First-principles data

| Compound | System | Theory | Remark | Activation energy of permeability (peak of the lowest-barrier path across the glass, gas-phase reference) [eV] | Migration energy Em (deepest site to the peak of the lowest-barrier path across the glass) [eV] | Zero-point contribution to the permeation barrier [eV] |
|---|---|---|---|---|---|---|
| low-density amorphous SiO₂ network | one Ar atom, passing through a ring of 8 Si and 8 O at one periodic cell's bottleneck, centred 2.36 Å from the nearest atom of the undisturbed structure, closest contact 2.73 Å between Ar of the gas and O of the glass | r²SCAN+rVV10 | not checked against measurements; the glass is a bond-switching model | 0.65 | 0.86 | 0.02 |